First-principles data

Compound  Symmetry  System  Theory  Remark  Result  observed
Rh2CoSe6  -  (100) film, about 9 Å thick (on the ordered crystal's own axes), with S for the outermost Se  DFT (PBEsol)  -  workfunction 5.20 eV  -
tetragonal strontium palladium gold silicide (SrPdAuSi2)  I-4m2, tetragonal  (100) surface plane, 4.3 Å thick film  HISS  doubtful  density of states within about 0.2 eV of the Fermi energy 0.403 states/eV per atom  -
hexagonal Zr2N2Se  P63/mmc, hexagonal  -  r2SCAN+rVV10  -  computed band-gap energy 0.65 eV  -
trigonal tin germanide (SnGe5)  P3m1, trigonal  Ga_Sn (site 1 of 2), 1-in-8 replacement  DFT (LDA)  -  computed HOMO-LUMO gap 0.000 eV  -
tetragonal vanadium antimonide (V5Sb4)  I4/m, tetragonal  W_V (12-fold site), 1-in-15 replacement  OFR2  doubtful: it includes the strain energy of another functional's geometry  substitution energy E_sub 0.23 eV  -
CsRbIn2As2O  Cm  -  DFT (r2SCAN)  -  compression modulus 27 GPa  -
tetragonal indium gallium arsenide (InGaAs2)  P-4m2, tetragonal  (100) surface plane, 10.4 Å thick film  HISS  -  computed smallest direct gap 1.597 eV  bulk Ga0.5In0.5As (alloy, F-43m): band gap = 0.75 eV
hexagonal Co2Al5 intermetallic  P63/mmc, hexagonal  Ru_Al (next to 6 Al and 6 Co), 1-in-20 replacement  DFT (PBEsol)  -  density of states within about 0.4 eV of the Fermi energy 0.480 states/eV per atom  -
tetragonal Mg2ScZn intermetallic  P4mm, tetragonal  -  DFT (PBEsol)  -  compression modulus 51 GPa  -
Ba2Ag intermetallic  -  film with its surfaces parallel to the (100) planes, approximately 12 Å thick  hybrid DFT (HSE06)  -  density of states within about 0.2 eV of the Fermi energy 0.766 states/eV per atom  -
La2Ta2O5Se2  I4/mmm  neutral La interstitial, 33-atom cell  DFT (r2SCAN)  doubtful: the average over energy may be far from the value at the Fermi level itself, and can even change the other way  density of states within about 0.4 eV of the Fermi energy 0.356 states/eV per atom  -
orthorhombic SiTe (silicon monotelluride)  Cmc21, orthorhombic  2D form, 2 monolayers  HSE06+D3  -  mean nearest-neighbour (NN) spacing 2.445 Å; thickness excluding van der Waals radii 11.98 Å; mean interlayer d-spacing 7.535 Å  -
monoclinic W2Mo2NbCrC6  Cm, monoclinic  -  SevenNet-l3i5 (machine-learned potential)  -  compression modulus 318 GPa  -
Rb2ThSnS4  P2/m  neutral S vacancy (next to 1 Sn and 2 Th), 32-atom cell  hybrid DFT (HSE06)  -  computed maximum bandgap in the neighbourhood of the Fermi energy 1.154 eV; computed HOMO-LUMO gap 1.154 eV  -
cubic strontium nickel silicide (SrNiSi)  P213, cubic  (001) surface plane, 9.4 Å thick film  hybrid DFT (HSE06)  doubtful: it includes the strain energy of another functional's geometry  E_surf 1.16 J/m²  -
monoclinic PtZn3 intermetallic  C2/m, monoclinic  -  AM05  -  density of states within about 0.4 eV of the Fermi energy 0.280 states/eV per atom  -
rhombohedral rubidium thallium iodide (RbTlI2)  R3m, rhombohedral  (11-20) surface plane, 12.3 Å thick film  hybrid DFT (HSE06)  -  CBM depth below vacuum 2.04 eV  -
LiFeSi2O6 pyroxene  C2/c, monoclinic  -  HLE16  not the ground state  magnetic moment per atom 0.50 μ_B/atom  -
tetragonal magnesium lanthanum silicide (MgLaSi2)  I41/amd, tetragonal  neutral Mg_Si (3-fold site), 32-site supercell  DFT (PBEsol)  -  density of states within about 0.4 eV of the Fermi energy 0.272 states/eV per atom  -
hexagonal Ti4SiC2Sb  P-6m2, hexagonal  -  HSE12  -  density of states within about 0.2 eV of the Fermi energy 0.373 states/eV per atom  -
orthorhombic tungsten aluminum oxide (WAlO4)  Cmmm, orthorhombic  La_W, 1-in-4 replacement  hybrid DFT (HSE06)  doubtful: the average over energy may be far from the value at the Fermi level itself, and can even change the other way  density of states within about 0.4 eV of the Fermi energy 0.116 states/eV per atom  -
tetragonal RuCo4Al5 intermetallic  P4/mmm, tetragonal  -  hybrid DFT (HSE06)  -  density of states within about 0.2 eV of the Fermi energy 0.165 states/eV per atom  -
rhombohedral strontium rhodium fluoride (SrRhF6)  R-3m, rhombohedral  (11-20) surface plane, 3.6 Å thick film  HISS  -  magnetic moment per atom 0.12 μ_B/atom  -
monoclinic Ba2SiSSe3  P21/m, monoclinic  -  r2SCAN+D4  -  formation enthalpy -1.76 eV/atom  -